Calculated properties

1. GeSeCl2 in Pnna: HSE06 calculated least direct gap 3.47 eV, calculated band gap with spin-orbit coupling 3.44 eV
2. Ca<sub>2</sub>Ti<sub>3</sub>O<sub>8</sub> in C2/m, no. 12: GW (G0W0@r2SCAN) calculated least direct gap 5.07 eV, quasiparticle weight at valence top 0.74, quasiparticle weight at conduction bottom 0.75
3. Na<sub>2</sub>Ba<sub>4</sub>Mo<sub>2</sub>O<sub>11</sub> in Amm2, no. 38: HSE06 calculated least direct gap 4.10 eV, calculated band gap with spin-orbit coupling 4.00 eV
4. cotunnite-type calcium difluoride: GW (G0W0@r2SCAN) calculated least direct gap 12.19 eV, quasiparticle weight at valence top 0.81, quasiparticle weight at conduction bottom 0.89; vs measured: CaF2 (fluorite, Fm-3m): smallest direct gap = 11.7 eV (single crystal, Γ15-Γ1 interband transition, above exciton peak, reflection spectra)
5. Mg<sub>2</sub>CrO<sub>2</sub>(BO<sub>3</sub>) in Pbam, no. 55: HSE06 calculated least direct gap 5.11 eV
6. neptunium trisulfide in P2<sub>1</sub>/m, no. 11: HSE06 calculated least direct gap 1.35 eV
7. RbThSe2Cl in P21/m: HSE06 calculated least direct gap 3.26 eV, calculated band gap with spin-orbit coupling 3.17 eV, calculated least direct gap with spin-orbit coupling 3.17 eV
8. BaRh<sub>2</sub>O<sub>4</sub> in Pmmn, no. 59: HSE06 calculated least direct gap 3.26 eV, calculated band gap with spin-orbit coupling 3.19 eV
9. Ca4BiTe2I in I4/mmm: HSE06 calculated least direct gap 1.67 eV, calculated band gap with spin-orbit coupling 1.26 eV, calculated least direct gap with spin-orbit coupling 1.26 eV
10. AgBO2 in I-42d: HSE06 calculated least direct gap 3.34 eV, calculated band gap with spin-orbit coupling 2.81 eV
11. monoclinic zinc diarsenide: HSE06 calculated least direct gap 0.91 eV, calculated band gap with spin-orbit coupling 0.90 eV; vs measured: band gap = 0.9 eV (298 K)
12. KLiAg<sub>2</sub>I<sub>4</sub> in I222, no. 23: HSE06 calculated least direct gap 3.39 eV, calculated band gap with spin-orbit coupling 2.25 eV, calculated least direct gap with spin-orbit coupling 3.23 eV
13. dirhodium trisulfide in R-3c, no. 167: HSE06 calculated least direct gap 1.43 eV, calculated band gap with spin-orbit coupling 1.24 eV; vs measured: Rh2S3 (orthorhombic, Pbcn): band gap = 0.8 eV (thermal gap)
14. Pd2PuO6 in P-31m: HSE06 calculated least direct gap 2.84 eV
15. NaCrP<sub>2</sub>S<sub>6</sub> in P2<sub>1</sub>/c, no. 14: HSE06 calculated least direct gap 2.86 eV
16. Ta<sub>9</sub>O<sub>21</sub>(AsO<sub>4</sub>) in I-4, no. 82: r2SCAN calculated least direct gap 3.38 eV, calculated band gap with spin-orbit coupling 3.29 eV